{"compound": "As2S9", "space_group": "R32", "method": "r²SCAN", "G-modulus [GPa]": 1, "Young's modulus (Y) [GPa]": 3}